Simulation summary

carbon-containing Σ = 7 (321)[-111] symmetrical tilt boundary in body-centred cubic W, interstitial solute, N/A = 2.66 nm⁻² by r²SCAN => shortest C-W distance 2.12 Å, Bader charge of the C solute -1.53 e, expansion normal to the boundary, relative to the clean one 0.07 Å
amorphous In-Ga-Zn-O (In:Ga:Zn = 3:1:2), O atom (neighbours Zn at 2.06 Å (which has 4 O), In at 2.09 Å (6 O), In at 2.22 Å (5 O), In at 2.29 Å (7 O); 3.32 Å from the defect) at an O vacancy (charge +1; the missing O was bonded to 1 In and 2 Zn; nearest metals In at 2.0 Å, Zn at 2.1 Å, Zn at 2.2 Å, In at 3.3 Å and Ga at 3.5 Å) by LAK on r2SCAN geometries (remark: a learned potential made the glass; this form is never the stable one in HSE06) => net s spin on the atom (in its PAW sphere) 0.003 electrons, net p spin on the atom (in its PAW sphere) 0.042 electrons
CH2NH2* dissociation to CH2* and NH2* on the silicon-terminated (021) surface of C49-phase TiSi2 (a < c < b setting) by rev-vdW-DF2 => C-N distance in the transition state (breaking bond) 1.99 Å, magnitude of the transition state's imaginary frequency (rigid slab) 553 cm-1, net Bader charge on the adsorbate in the transition state -0.96 e, zero-point correction to the forward barrier -0.12 eV
bond scission of adsorbed HCHO that gives HCO* and H* on ruthenium (0001) by harmonic transition-state theory on optB88-vdW//rev-vdW-DF2 (remark: the same calculation in rev-vdW-DF2 missed its lab check on barriers) => log10 of the forward rate constant in s⁻¹ (200 °C) 12.5, log10 of the forward rate constant in s⁻¹ (300 °C) 12.7, log10 of the forward rate constant in s⁻¹ (400 °C) 12.8, log10 of the backward rate constant in s⁻¹ (300 °C, per site at unit coverages) 8.5, log10 of the reaction probability per collision from the gas (300 °C) 0.0